DFT results

- ReTcLa₂Na₄N₈ in C2: GGA-PBEsol 50th-percentile optical transition energy 4.462 eV
- Ag₂SiS₃ in Cmc2₁: evGW0@r²SCAN 50th-percentile optical transition energy 6.975 eV
- MgSbSe₃ in R3̄: r²SCAN+rVV10 50th-percentile optical transition energy 4.406 eV
- zinc-blende BP in F-43m: GW (G0W0@HSE06) 50th-percentile optical transition energy 7.232 eV
- SnMgPbSe₃ in C2: r²SCANh 50th-percentile optical transition energy 3.579 eV
- CsK3Te2Cl8I4 in P-4m2: RS-DDH 50th-percentile optical transition energy 7.034 eV
- ordered MgTe₀.₂₅Se₀.₇₅ in Pm3̄m: HSE06+BSE 50th-percentile optical transition energy 5.033 eV
- AgCu₃N₄C₄O₄ in P1̄: rev-vdW-DF2 50th-percentile optical transition energy 4.614 eV, harmonic mean of the directional hole effective masses 1.484 m₀
- Se₂O in C2: rev-vdW-DF2 50th-percentile optical transition energy 3.233 eV
- V₂Mg₂CaO₈ in R3m: r²SCAN 50th-percentile optical transition energy 7.277 eV
- AgSbSe in Pnma: MN15-L 50th-percentile optical transition energy 2.922 eV
- B2CSe in I-42d: GGA-PBEsol 50th-percentile optical transition energy 6.366 eV
- Zn8SeTe7 in Pmm2: HSE 50th-percentile optical transition energy 5.435 eV
- NaSbSe₂ in C2/m: optB88-vdW 50th-percentile optical transition energy 2.960 eV
- In5SbP2S3 in Pmm2: sX-LDA 50th-percentile optical transition energy 4.322 eV
- Sc₂YLaO₈ in Cm: r²SCAN 50th-percentile optical transition energy 8.588 eV, energy relative to the composition-weighted average of YScO₄ and LaScO₄ in their Cm forms 12.68 meV atom⁻¹
- NbTlNa₂O₄ in I4̄2m, neutral Va(O) defect, 32 atoms per supercell: GGA-PBEsol 50th-percentile optical transition energy 5.852 eV
- SnHf₂In₄O₁₂ in P1: DSH 50th-percentile optical transition energy 11.18 eV
- Bi₂SrLi₄ in C2/m: r²SCAN 50th-percentile optical transition energy 3.500 eV
- V₂MgCa₂O₈ in R3̄m: GGA-PBEsol 50th-percentile optical transition energy 6.874 eV
- CaH₄O₂Br₂ in C2/m: r²SCAN0 50th-percentile optical transition energy 11.30 eV
- SnSiS₂Te₂ in P2₁: DFT-LDA 50th-percentile optical transition energy 3.666 eV
- BaAlGaB2O7 in R3: mTASK 50th-percentile optical transition energy 15.66 eV
- AgLi₂FrS₂ in C2/m: PBE0 50th-percentile optical transition energy 7.509 eV
- Si in P4₃2₁2: optB88-vdW 50th-percentile optical transition energy 2.919 eV
- Sn₂HfGeO₈ in Immm, neutral Va(O) defect (next to 1 Ge, 1 Hf and 1 Sn), 24 atoms per supercell: r²SCAN 50th-percentile optical transition energy 8.208 eV
- AlBaSiH in P3m1: HSE 50th-percentile optical transition energy 3.565 eV
- ZrHfSr₂O₆ in P4/m: HSE 50th-percentile optical transition energy 9.920 eV
- ZnCaPbS₃ in Cmcm: GGA-PBEsol 50th-percentile optical transition energy 4.553 eV
- SnCdAg₂Te₃Se in Cm: M06-2X 50th-percentile optical transition energy 7.047 eV
- Na₆AsPS₈ in Pm: GGA-PBEsol 50th-percentile optical transition energy 6.441 eV, energy relative to the composition-weighted average of Na₃AsS₄ and Na₃PS₄ in their Pmn21 forms 0.252 meV atom⁻¹
- Hg₂Zn₂Cd₂S₃Se₃ in Cm: HSE 50th-percentile optical transition energy 6.053 eV